First-principles data

- tetragonal CuHgBeAlTe4 (I-4): r2SCAN+rVV10 ρ 6.13 g/cm^3, formation energy with respect to competing phases 6 meV/atom, E_coh 3.15 eV/atom
- SrCu3Al2 (Pnma): r2SCAN meta-GGA ρ 5.14 g/cm^3, formation energy with respect to competing phases 29 meV/atom, E_coh 3.72 eV/atom, electronic DOS g(EF) 0.41 per eV per atom
- orthorhombic CaNb2Se4 (Pbcm): r2SCAN+rVV10 ρ 5.71 g/cm^3, formation energy with respect to competing phases 27 meV/atom, E_coh 5.18 eV/atom
- AgGaP2S6 (C2): r2SCAN+rVV10 ρ 3.49 g/cm^3, formation energy with respect to competing phases 18 meV/atom, E_coh 3.57 eV/atom
- NaCl-type zirconium monosulfide: r2SCAN meta-GGA ρ 5.74 g/cm^3, E_coh 5.88 eV/atom, electronic DOS g(EF) 0.658 per eV per atom
- MgGa2Se4 (P-3m1): r2SCAN+rVV10 ρ 4.74 g/cm^3, E_coh 3.59 eV/atom
- trigonal In2Se2S (P3m1): r2SCAN+rVV10 ρ 5.45 g/cm^3, E_coh 3.42 eV/atom
- hexagonal SrAgSi (P-6m2): GGA-PBEsol ρ 5.22 g/cm^3, formation energy with respect to competing phases 83 meV/atom, electronic DOS g(EF) 0.44 per eV per atom
- C49 hafnium disilicide: OFR2 ρ 8.07 g/cm^3, electronic DOS g(EF) 0.22 per eV per atom [lab value: density 8.02 g/cm³]
- (SF6)(F2) (R-3): r2SCAN+rVV10 ρ 2.50 g/cm^3, formation energy with respect to competing phases 14 meV/atom, E_coh 2.66 eV/atom
- trigonal Cr2TiN2H (P-3m1): GGA-PBEsol ρ 6.31 g/cm^3, formation energy with respect to competing phases 38 meV/atom, electronic DOS g(EF) 0.61 per eV per atom
- tetragonal lutetium arsenate (I4_1/a): r2SCAN meta-GGA ρ 7.76 g/cm^3, formation energy with respect to competing phases 8 meV/atom, E_coh 5.67 eV/atom